{"formula": "InGaSe2", "sg": "Cm", "case": "sheet, 1 layer", "xc": "PBE+D3(BJ)", "reciprocal of the direction-averaged inverse hole effective mass [mₑ]": 2.672}
{"formula": "Mg3Cd2BeZn2S8", "sg": "Cmm2", "xc": "TPSS", "remark": "doubtful", "reciprocal of the direction-averaged inverse hole effective mass [mₑ]": 0.588}
{"formula": "Ba4HfZrPb2O12", "sg": "I4/mmm", "xc": "r2SCAN", "remark": "doubtful", "reciprocal of the direction-averaged inverse hole effective mass [mₑ]": 0.672}
{"formula": "zinc aluminum selenide", "sg": "I-4", "xc": "PBEsol", "remark": "doubtful", "reciprocal of the direction-averaged inverse hole effective mass [mₑ]": 0.395}
{"formula": "GeSeS", "sg": "I2_12_12_1", "xc": "PBEsol", "remark": "doubtful", "reciprocal of the direction-averaged inverse hole effective mass [mₑ]": 0.469}
{"formula": "Sn3SSe5", "sg": "Cm", "xc": "r2SCAN+D3(BJ)", "remark": "doubtful", "reciprocal of the direction-averaged inverse hole effective mass [mₑ]": 0.483}
{"formula": "In4Te2SeS", "sg": "Cm", "xc": "PBEsol+D3", "remark": "doubtful: the gap is so narrow that the bands may be inverted", "reciprocal of the direction-averaged inverse hole effective mass [mₑ]": 0.158}
{"formula": "scandium orthotantalate", "sg": "P2_1", "xc": "PBEsol", "remark": "doubtful", "reciprocal of the direction-averaged inverse hole effective mass [mₑ]": 3.323}
{"formula": "BaSrZrSnO6", "sg": "I-4", "xc": "r2SCAN", "remark": "doubtful", "reciprocal of the direction-averaged inverse hole effective mass [mₑ]": 1.895}
{"formula": "Sn3CSi8", "sg": "Cm", "xc": "PBE", "reciprocal of the direction-averaged inverse hole effective mass [mₑ]": 0.268}
{"formula": "Ga3Al3As2P4", "sg": "Cm", "xc": "PBE+D3(BJ)", "reciprocal of the direction-averaged inverse hole effective mass [mₑ]": 0.253}
{"formula": "In2TeSe", "sg": "R3m", "case": "sheet, 2 layers", "xc": "PW91", "reciprocal of the direction-averaged inverse hole effective mass [mₑ]": 1.935}
{"formula": "CdCaPCl", "sg": "P-6m2", "xc": "PBE", "reciprocal of the direction-averaged inverse hole effective mass [mₑ]": 0.083}
{"formula": "GaAl2PSbAs", "sg": "P1", "xc": "PBEsol+D3", "reciprocal of the direction-averaged inverse hole effective mass [mₑ]": 0.213}
{"formula": "Sb8S6Te5Se", "sg": "Pm", "xc": "r2SCAN", "reciprocal of the direction-averaged inverse hole effective mass [mₑ]": 0.616}
{"formula": "HfSSe", "sg": "P3m1", "xc": "PBE+D3(BJ)", "reciprocal of the direction-averaged inverse hole effective mass [mₑ]": 0.287}